H-terminated Si0.5Ge0.5(100)-(2×1) with one H per dimer atom, etch step (*Si)SiH3 + H(g) → *Si• + SiH4(g) (H• breaking the last Si-Si back bond; once the site has reacted with 2 H2), at a site with one Si that starts bonded to H at 1.48, H at 1.49, H at 1.49 and Si at 2.35 Å, whose 2.35 Å bond breaks, 1.22 nm² cell / HSE06-D3(BJ)//r²SCAN+rVV10 (remark: its k-points omit Γ, so the gap may be too wide; one random arrangement of the alloy) / calculated pre-reaction bandgap of the thin slab with surface states 2.21 eV / slab HOMO energy vs. vacuum before the reaction step -5.30 eV / lowest unoccupied level of the slab relative to the vacuum level before reaction -3.10 eV
Co adatom on Si-terminated fluorite CoSi2(311), unreconstructed surface, lowest-energy termination / PBEsol + transition-state theory with r²SCAN vibrations (remark: the same calculation in r2SCAN missed its lab check on pure metals' adatoms; its lowest form is Si vacancy plus Si adatom plus Co adatom; the vibrations may not be converged with the k-points; the vibrations' electronic state is unsure; this ideal face wouldn't be stable in equilibrium) / log10 D of the defect itself, not weighted by its concentration, in cm²/s at 300 °C along [0-11] -15.3 / log10 [δ_sD_s (cm³/s)] along [0-11], 100 °C, stoichiometric compound -39.5 / log10 [δ_sD_s (cm³/s)] along [0-11], 300 °C, stoichiometric compound -29.7 / log10 [δ_sD_s (cm³/s)] along [0-11], 400 °C, stoichiometric compound -26.9
InGaZnO4 (amorphous), O vacancy (charge +1; the missing O was bonded to 2 In and 1 Ga; nearest metals Ga at 1.9 Å, In at 2.1 Å, In at 3.0 Å, Ga at 3.7 Å and Ga at 3.7 Å) / HSE06 on r²SCAN geometries (remark: not checked against measurements; a learned potential made the glass; it may ionize in a larger cell; this form is never the stable one in HSE06) / In, Ga and H hyperfine-induced ESR width (SD of the full spectrum about its centre) 111.8 mT / residual In, Ga and H hyperfine-induced ESR width without the dominant nucleus (SD of the full spectrum about its centre) 75.2 mT / spin participation ratio (as a fraction of a cell of about 170 atoms) 0.036
ditantalum silicide (I4/mcm) / r²SCAN+rVV10//rev-vdW-DF2 / heat of formation -0.62 eV per atom; vs lab value: formation enthalpy = -126.4 kJ/mol, or -0.4367 eV/atom (tetragonal)
(100) face of rhodium with one platinum atom incorporated substitutionally in its first atomic layer / rev-vdW-DF2 / Δz of Pt from the topmost clean-surface atoms (positive outward) 0.06 Å / Pt displacement from the ideal lattice site 0.06 Å / minimum Pt–Rh interatomic distance 2.69 Å / net Bader charge of Pt -0.30 e / Δr_max (host atoms) 0.02 Å
transition state in the aqueous oxidation of the Ge-H bond of GeH(GeH3)2-H (a cluster model of germanium) by H2SO5, 3 further explicit waters, etchant at 1 mol/L, its parts already together, one-step oxidation; at this point: Ge-O forms, H-O forms, Ge-H breaks and O-O breaks / ωB97M-V/SMD//B3LYP-D4 (remark: probably too high, as this functional overestimates saddles with a long O-O bond) / Ge–H(leaving group) Wiberg bond index 0.71 / IAO-derived charge of the germanium center 0.19 e / IAO atomic charge on the departing H atom 0.00 e / Wiberg bond order of the Ge–O bond being formed 0.10
non-crystalline Al2O3 with 7.2 surface OH groups per square nanometer, trimethoxy(phenyl)silane adsorbed, 2.22 nm² supercell, gas pressure 10 Pa / transition-state theory on HSE06-D3(BJ)//r²SCAN+rVV10 (remark: not checked against measurements; one patch of a glass that a learned potential made; the slab has a lower form) / log₁₀ of the equilibrium fractional surface coverage of the undissociated molecule at 250 °C, reactions excluded -1.5
monoclinic gallium(III) oxide, C_O–H_i pair, charge 0, spin 1/2, on the O site with 3 Ga at a mean 1.91 Å, about Cs symmetry, nucleus: O with 4 Ga at 1.87 to 2.09 Å, 2.87 Å from the atom with the most spin, mean of 2 alike / r²SCAN on HSE06 geometries (remark: this charge is never the stable one; in a test radical the isotropic part was over 25% off the all-electron value) / ¹⁷O Fermi contact term -9.22 MHz / ¹⁷O anisotropic hfi parameter (A∥ − a)/2 -5.25 MHz
gallium nitride, Ag_i, total magnetic moment 1 μB for q = +2 and 0 μB for q = +1 / DD-r²SCAN / ε(+2/+1) − E_v 0.51 eV / E_c − ε(+2/+1) 3.18 eV
B- and P-doped silica glass with B:P:Si = 3:2:14 (simulated as Si28B6P4O75), reaction B-O + NH3 → B-NH2 + H-O of one molecule with one B-O bond, local geometry of one site picked for a low-energy final state: 1.36 Å bond from the attacked B (3 O ligands) to the leaving O (bound to 1 B and 1 Si, 149° apart) / transition-state theory on r²SCAN+rVV10 (remark: not checked against measurements; the glass is a bond-switching model; no tunnelling or back reaction) / log10 of the frequency factor in s⁻¹ at 900 °C, zero-point term included 13.7
dissociation of adsorbed SiClF3 into adsorbed SiClF2 and adsorbed F on the Si-terminated (021) surface of C49-TiSi2 (indexed with a < c < b) / harmonic transition-state theory on rev-vdW-DF2 (remark: this method missed its lab check on barriers; DFT didn't follow the whole path) / log10 of the forward rate constant in s⁻¹ at 200 °C 6.4 / log10 of the forward rate constant in s⁻¹ at 300 °C 7.3 / log10 of the forward rate constant in s⁻¹ at 400 °C 8.0 / log₁₀(k_−1/s⁻¹), reverse step, per site with θ = 1 for each reacting adsorbate, T = 300 °C 3.4 / reactive sticking coefficient at 300 °C (log10) -6.6
diamond cubic Si (Fd-3m), Al on Si's site next to interstitial Fe, charge +1, spin 2, about Cs symmetry, nucleus: Fe with 1 Al at 2.45 Å and 9 Si at 2.47 to 2.90 Å, part of the defect and with the most spin / HSE06 (remark: transition-metal guests' couplings missed their lab check; the orbital term is left out, and may be large) / A_iso(⁵⁷Fe) -13.0 MHz / anisotropic ⁵⁷Fe hyperfine coupling constant b (A∥ = a + 2b) -3.36 MHz
Ti_5 on bare β-Mo2N-type tetragonal W2N(001), adsorbed without reacting with the surface / r²SCAN+rVV10 (remark: this method missed its lab check; a larger cell may hold a lower, longer shape; rests on an intact structure that is metastable against reacting with the surface; the slab's magnetism may be an artefact; the surface is metastable, as it has a lower form) / energy of the heaped or upright form less the flat-lying form 1.16 eV
YCp3 adsorbed on α-cristobalite SiO2(101) with 4.9 single silanols per nm², adsorbed as the whole molecule, 0.61 per square nanometre / HSE06-D3//r²SCAN+rVV10 (remark: the same calculation in r2SCAN+rVV10 missed its lab check) / E_ads (negative for stable adsorption) -1.50 eV
amorphous-phase HfF4, top Hf atom (originally bonded to 6 F) carrying 2 py (py = pyridine), 1.39 nm² surface cell / r²SCAN+rVV10 (remark: a state may be metastable; one site of one small amorphous model) / Bader charge q of the hafnium atom 2.85 e / net Bader charge of all ligands 0.28 e / outward movement of the Hf atom 0.06 Å / shortest bond distance from the Hf atom to the surface 2.12 Å / number of surface bonds retained by the Hf atom 4
β-silicon nitride, C_Si–H_i pair, defect charge of -1 / r²SCAN / ⟨q_Bader⟩ over 3 N atoms at 1.5 Å from the defect centre -1.85 e / ⟨q_Bader⟩ over 2 Si atoms at 2.7 Å from the defect centre 3.07 e / Bader charge of one N atom 2.7 Å from the defect center -2.31 e / ⟨q_Bader⟩ over 2 Si atoms at 2.8 Å from the defect centre 3.08 e / Bader charge of one N atom 2.9 Å from the defect center -2.21 e / ⟨q_Bader⟩ over 2 Si atoms at 3.0 Å from the defect centre 3.07 e
amorphous In-Ga-Zn-O (In:Ga:Zn = 4:2:3), O atom (bonded to 1 In, 1 Ga and 2 Zn; 3.82 Å from the defect) at interstitial H (charge +1; as a hydroxyl; nearest metals Zn at 2.4 Å, Zn at 2.5 Å, Zn at 2.6 Å, In at 2.8 Å and In at 3.6 Å) / HSE06 on r²SCAN geometries (remark: such values missed their lab check; a learned potential made the glass; includes a lasting rearrangement of the glass) / ¹⁷O quadrupole coupling constant (C_Q) -1.40 MHz
wurtzite AlN with Mg on 8.33% of the cation sites and Ti on 8.33% of the cation sites, (0001) film at -3% biaxial strain, one quasi-random Al40Mg4Ti4N48 cell, lowest unconstrained path found for polarization reversal in 48 formula units / HSE06 on r²SCAN+rVV10 geometries (remark: not checked against measurements) / ferroelectric switching energy barrier 86.4 meV per formula unit
gaseous Bi(OtBu)3⁺, doublet, cation of: tris(tert-butoxo)bismuth / ωB97X-D3(BJ) / net atomic charge of bismuth in the Hirshfeld scheme 0.79 e / least positive Hirshfeld charge on one tert-butoxo ligand -0.06 e / most positive Hirshfeld charge on one tert-butoxo ligand 0.33 e / net Hirshfeld spin population at the Bi site 0.01 / lowest Hirshfeld spin population on one tert-butoxo ligand 0.00 / highest Hirshfeld spin population on one tert-butoxo ligand 0.98
zinc oxide, N_O–V_O pair, charge 0, spin 1/2, about Cs symmetry, nucleus: O with 4 Zn at 1.94 to 1.99 Å, 1.94 Å from the atom with the most spin, mean of 2 alike, the lower in isotropic coupling's size of 2 such / DD-PBE0 on HSE06 geometries (remark: this charge is never the stable one) / ¹⁷O Fermi contact term -15.0 MHz / ¹⁷O anisotropic hfi parameter (A∥ − a)/2 -3.38 MHz / ¹⁷O C_Q -0.91 MHz / local spin population from Voronoi analysis 0.022 electrons
amorphous SiOₓ with x = 1.75 (modelled as Si40O70), reaction Si-Si + HF → Si-F + H-Si of one molecule with one Si-Si bond, at one 2.35 Å bond picked for a low product, with the attacked Si bonded to 3 O and 1 Si, and the leaving Si to 3 O and 1 Si at angles of 106°, 111° and 113° to the bond / rev-vdW-DF2 on r²SCAN+rVV10 geometries (remark: not checked against measurements; the glass is a bond-switching model) / ΔE(free molecule + empty glass → pre-reaction complex) -0.42 eV
amorphous Si2N2O with 1.7 NH2, 3.4 OH and 3.4 NH per nm², reaction N-H* + GeCl4 → N-GeCl3* + HCl, 1.18 nm² cell / optB88-vdW//r²SCAN+rVV10 (remark: not checked against measurements; its edge-sharing tetrahedra may be unusually reactive; one patch of a glass that a learned potential made; the slab has a lower form) / adsorbed-product state energy with respect to the isolated reactants -0.45 eV / reaction energy from the separated reactants to the separated products -0.01 eV / byproduct desorption energy, E_des 0.44 eV
O3 adsorbed on the Ir(111) surface with 1.9 preadsorbed acetylacetonate ligands per nm², 1.61 nm² cell, acac: acetylacetonate / rev-vdW-DF2 (remark: this method missed its lab check on clean surfaces; an adsorbed state may be short-lived; it may split as it lands) / adsorption energy (negative values indicate binding) -2.86 eV
4H-silicon carbide (P6_3mc), Co_i, 4H polytype, charge 0, spin 1/2, about Cs symmetry, nucleus: Co with 4 C at 1.94 to 2.03 Å and 6 Si at 2.20 to 2.32 Å, part of the defect and with the most spin / HSE06 (remark: this charge is never the stable one) / local spin population from Voronoi analysis 0.872 electrons / l = 0 projected spin population in the atom's PAW sphere 0.002 electrons / spin-up minus spin-down p occupation in the atom's PAW sphere 0.016 electrons / atomic d spin population ρ_d (PAW sphere) 0.845 electrons
niobium nitride (P-6m2), Si_N / r²SCAN (remark: not checked against measurements) / solution energy of Si relative to bulk Si and N2 5.88 eV
the reaction CH2CCC* → CH2C* + C2* on Ni/Si-terminated NiSi(111) / rev-vdW-DF2 (remark: not checked against measurements) / energy change of the surface reaction, each species adsorbed on its own 0.51 eV
O⁻ formation from gaseous NO2 by electron-induced ion-pair dissociation, leaving NO⁺ / B2GP-PLYP-D3(BJ)//ωB97X-D3(BJ) (remark: not checked against measurements) / 0 K thermochemical limit for the reaction 11.07 eV
amorphous In-Ga-Zn-O (In:Ga:Zn = 1:3:2), Zn atom (bonded to 5 O; 2.71 Å from the defect) at interstitial H (charge -1; as H on metal; nearest metals Zn at 1.6 Å, Ga at 2.2 Å, Zn at 2.7 Å, Ga at 2.9 Å and In at 3.0 Å) / r²SCAN (remark: not checked against measurements; a learned potential made the glass; usually not the lowest form at this charge; without the cell's charged background, about 0.2 eV higher per unit of positive charge; with the core hole its sign may differ) / initial-state contribution to the Zn 1s binding energy shift from the average over Zn atoms in the defect-free film -0.16 eV / initial-state Zn 1s core-level shift (CLS) from the same atom's binding energy in the pristine structure 0.03 eV
HfCp(NMe2)3 adsorbed on hydroxylated monoclinic HfO2(-111), with 2.3 terminal OH, 2.3 bridging OH and 2.3 H2O per nm², adsorbed as the whole molecule, 0.76 per square nanometre / r²SCAN+rVV10 / substrate deformation energy E_def,sub 0.24 eV / adsorbate deformation energy 0.12 eV / interaction energy of the deformed adsorbate and surface -1.43 eV / non-local van der Waals contribution to the adsorption energy -0.69 eV
Σ51 (772)[1-10] symmetric tilt grain boundary in bcc Ta / r²SCAN (remark: this method missed its lab check; may depend on the cell's size) / specific grain boundary energy 1.317 J m⁻² / excess volume per unit interface area 0.11 Å
Ga-Zn-O in the amorphous phase (Ga:Zn at. ratio 1:1), Ga atom (neighbours O at 1.86, 1.86 and 1.94 Å; nearest metal Ga at 3.07 Å; 1.73 Å from the defect) with the most spin in its sphere at an O vacancy (charge +1; the missing O was bonded to 2 Ga and 1 Zn; nearest metals Ga at 1.7 Å, Ga at 2.9 Å, Zn at 3.0 Å, Ga at 3.0 Å and Ga at 3.7 Å) / HSE06 on r²SCAN geometries (remark: not checked against measurements; a learned potential made the glass; this method's Ga and In couplings were 30 to 70% too small in two measured radicals; the isotropic part lacks core polarization; this form is never the stable one in HSE06) / isotropic hyperfine parameter for ⁶⁹Ga 3600 MHz / smallest-magnitude principal component of the ⁶⁹Ga HFC tensor 3515 MHz / ⁶⁹Ga hyperfine tensor eigenvalue of second-largest magnitude 3515 MHz / principal value of A(⁶⁹Ga) with the largest magnitude 3770 MHz
gas-phase conversion of MoCl5 to MoCl4I via protonolysis by HI with release of HCl / transition-state theory with Eckart tunneling on r²SCAN-D4//ωB97X-D3(BJ) (remark: the same calculation in ωB97M-V missed its lab check on rates) / log₁₀ of the rate coefficient in cm³ molecule⁻¹ s⁻¹ at 100 °C in the high-pressure limit -15.7 / log₁₀ of the rate coefficient in cm³ molecule⁻¹ s⁻¹ at 200 °C in the high-pressure limit -15.3 / log₁₀ of the rate coefficient in cm³ molecule⁻¹ s⁻¹ at 300 °C in the high-pressure limit -15.0 / log₁₀ of the rate coefficient in cm³ molecule⁻¹ s⁻¹ at 400 °C in the high-pressure limit -14.7